magnesium cadmium zinc oxide (MgCdZnO3) (#164), ε_[0001] = -2%, uniaxial | r2SCAN-L | total energy per atom referenced to zero strain: 3.060 meV atom⁻¹ | axial stress under uniaxial loading (tensile positive): -4.601 GPa
intermetallic HfPt3 (#221), at the lattice parameters of VPt3 | r2SCAN | electronic density of states near the Fermi level (within about 0.2 eV): 0.054 states/eV per atom
gallium aluminum nitride (GaAlN2) (#26), (001) biaxial strain, ε = -1% | HSE06 | calculated E_g: 4.51 eV
lanthanum iron germanide (LaFe2Ge2) (#139), ε_[100] = +0.8%, uniaxial | MACE-MPA-0 (machine-learned potential) | V/N: 17.8 Å³ per atom
cadmium magnesium oxide (CdMg7O8) (#156) | r2SCAN+D3(BJ) | V/N: 12.2 Å³ per atom
AsP (#164), at a pressure of 2 GPa | rVV10 | V/N: 22.0 Å³ per atom
Al2AsP (#160) | PET-OMat-S (machine-learned potential) | incompressibility: 74 GPa
cesium rubidium potassium iodide (Cs2RbKI4) (#65) | r2SCAN | average ε_∞: 2.644 | directionally averaged long-wavelength refractive index: 1.626
intermetallic PtNi (#166), (11-20) biaxial strain, ε = -1% | PBEsol (remark: without LO-TO splitting) | ω_max(Γ): 272 cm⁻¹
Sr2AuN (R3m) | PBEsol | calculated lowest direct bandgap: 0.656 eV
francium gallium oxide (FrGaO2) (#122), (001) biaxial strain, ε = -1.2% | PET-MAD-S 1.6 (machine-learned potential) | V/N: 18.7 Å³ per atom
Bi4TeSO12 (C222) | PBEsol (remark: doubtful: two programs disagree under PBEsol) | hole conductivity effective mass (directional harmonic mean): 1.827 m0
Cd2SSe (#122) | GW (G0W0 from r2SCAN) | calculated E_g: 1.83 eV
RbAsSe3 (#71) | HSE06 | electron effective mass: 0.78 m0
Ga4NP2Sb (#156), ε_[1-100] = -2%, uniaxial | vdW-DF2 | electronic density of states near the Fermi level (within about 0.2 eV): 0.122 states/eV per atom
Zn2Cd4SeTe5 (#156), biaxially strained by +3% in the (0001) plane, cell otherwise fixed | r2SCAN | lowest zone-centre optic mode frequency (negative when imaginary): 21.65 cm⁻¹
Ni5GeAl (P4/mmm) | PET-OMat-S (machine-learned potential) | V/N: 12.3 Å³ per atom
intermetallic Zr4InGa (#97) | PET-OMAD-S (machine-learned potential) | V/N: 21.1 Å³ per atom
W4CuAgAl6 (C2/m) | r2SCAN | average distance from the W site to its 12 nearest neighbors: 2.777 Å
gallium scandium nitride (Ga2Sc3N5) (#160) | LDA | hole conductivity effective mass (directional harmonic mean): 0.801 m0
intermetallic YRuIn5 (#123) | PBEsol | V/N: 22.3 Å³ per atom
BaMn2Bi2 (I4/mmm), at 1.5 GPa | r2SCAN+rVV10 | V/N: 28.3 Å³ per atom
Ta5W2 (R-3m) | r2SCAN | electrical resistivity at 300 K: 13.9 uOhm cm
Cd3Mg3S2Se4 (#156) | r2SCAN+D3(BJ)-ATM | calculated E_g: 1.83 eV